Computed values

Within BEEF-vdW on rescaled rev-vdW-DF2 geometries, inward diffusion of H at the Si/Ti-terminated C54-TiSi2(131) surface (axes a < b < c, the most weakly bound atom of an adsorbed layer of 9.5 H atoms/nm² (7 per cell), with the others left on the surface, from its most stable site up to 2.15 Å deep to that 2.15 to 4.3 Å deep) (remark: not checked against measurements) is found to have a zero-point-exclusive overall barrier height of 0.46 eV. Within BEEF-vdW on rescaled rev-vdW-DF2 geometries, inward phosphorus diffusion at MoSi2(112) (tetragonal phase, Si-terminated) (P coverage 1.2 × 10¹⁴ cm⁻², on-surface → subsurface (to 2.15 Å depth), lowest-energy site for each) (remark: not checked against measurements; the saddle leads to a state with a displaced host atom) is found to have a zero-point-exclusive overall barrier height of 4.52 eV. outward diffusive transport of hydrogen at the stepped (211)-oriented Ir surface (H adlayer at 15.1 at./nm² (11 at./cell), only the most weakly held atom starting below the surface, from its energetically preferred site within a depth of 2.15 Å to its preferred surface site) was studied in RPBE on rescaled rev-vdW-DF2 geometries (remark: not checked against measurements; a lower route may have been missed), where its zero-point-exclusive overall barrier height equals 0.01 eV. The reaction O-H* + Ta(NtBu)(NEt2)3 → O-Ta(NtBu)(NEt2)2* + HNEt2 (first ligand exchange) on m-ZrO2(001) surface hydroxylated with 7.5 bridge-bonded OH per nm² (surface cell area 1.07 nm²) was studied in RPBE//r²SCAN+rVV10 (remark: r2SCAN+rVV10 missed its lab check on barriers; a lower path may exist; the path ends above the lowest product, and the step's own rise may be far lower), where its max(E_j − E_i) over all states i and later states j of the reaction path, including the desorbed state equals 2.16 eV. The ligand transfer F* + TiCl4 → Cl* + TiFCl3, which hands Cl to the added Zn atom (originally bonded to 5 F) on ZnF2(110) with one added ZnF2 unit (1.65 nm² cell) was studied in HSE06-D3(BJ)//r²SCAN+rVV10 (remark: r2SCAN+rVV10 missed its lab check on barriers; a higher saddle may lie on the way; a lower path may exist; a more strongly bound state lies off this path; the product has a lower form; the saddle may be that of another motion), where its largest cumulative energy rise from any state to a later one on the reaction and desorption pathway equals 1.34 eV. The etch step (*Si)SiHF2 + H(g) → *Si• + SiH2F2(g) (H• breaking the last Si-Si back bond) on Si(111), with one H on each top Si atom (1.15 nm² cell) was studied in rev-vdW-DF2//r²SCAN+rVV10 (remark: r2SCAN+rVV10 missed its lab check on barriers; no saddle was found; semilocal DFT tends to lower or remove radicals' barriers), where its largest cumulative energy rise from any state to a later one on the reaction and desorption pathway equals 0.20 eV. Within r²SCAN+rVV10, the etch step (*O)2Si(OH)2 + H2O(g) + H2O(g) → (*O)Si(OH)3 + *OH + H2O(g) (H2O breaking the Si-O back bond, with a second H2O as the proton's relay; once the site has reacted with 1 H2O) on amorphous SiO2 terminated with free OH groups at 1.4 per nm² (reacting Si initially has O nearest neighbors at 1.61, 1.62, 1.63 and 1.63 Å and loses its bond to the one at 1.63 Å, 1.45 nm² cell) (remark: this method missed its lab check on barriers; a better way to the gas may need less; one patch of a glass that a learned potential made; one site of one small amorphous model; the barrier may be largely the molecule's release from another site; the surface is metastable, as it has a lower form) is found to have a max(E_later − E_earlier) over all pairs of states on the reaction pathway, desorption included of 1.19 eV. near-surface P out-diffusion in Pt(111) (2.1 P atoms/nm², from the most stable subsurface site within 2.15 Å of the surface to the most stable surface site) was studied in r²SCAN+rVV10 on rescaled rev-vdW-DF2 geometries (remark: not checked against measurements; the highest saddle may be that of a move along the surface), where its zero-point-exclusive overall barrier height equals 0.46 eV. The ligand transfer F* + HI → I* + HF, which hands I to a top Li atom (originally bonded to 5 F) on LiF(100) facet (surface unit cell of 1.18 nm²) was studied in r²SCAN+rVV10 (remark: this method missed its lab check on barriers; a higher saddle may lie on the way; no saddle was found; the ligand ends on another atom), where its largest cumulative energy rise from any state to a later one on the reaction and desorption pathway equals 0.74 eV. Within RPBE//r²SCAN+rVV10, the reaction O-H* + Zr(NMe2)4 → O-Zr(NMe2)3* + HNMe2 (first ligand exchange) on Ge(100)-(2×1), with one OH and one H on each dimer, and every OH on the same side of the row (1.28 nm² cell) (remark: r2SCAN+rVV10 missed its lab check on barriers; no saddle was found; the barrier from the intact adsorbed state is unknown) is found to have a max(E_j − E_i) over all states i and later states j of the reaction path, including the desorbed state of 0.00 eV.